Simulation summary

YCuSe2 [P2_1/c, No. 14], Sr at the Y position (Sr_Y), 1 in every 8 substituted by DFT-HSE06 (remark: doubtful: it includes the strain energy of another functional's geometry) -> substitution energy 1.70 eV
Zr2Ni2In(110) slab [Cmmm, No. 65], t_film = 11.3 Å by BEEF-vdW (remark: doubtful: it includes the strain energy of another functional's geometry) -> E_surf 1.88 J m-2
EuHg [Pm-3m, No. 221] by DFT-r2SCAN -> electronic density of states near the Fermi level (within about 0.2 eV) 0.917 states/eV per atom, Fermi velocity averaged over the Fermi surface 4.259 10⁵ m/s, spin polarization near the Fermi level 37.68 %, largest atomic spin magnetic moment 6.920 μB
BaCuSi2O6 [I4/mmm], neutral H interstitial, 40-atom cell, from the pure elements by r2SCAN+D4 -> defect formation energy 1.68 eV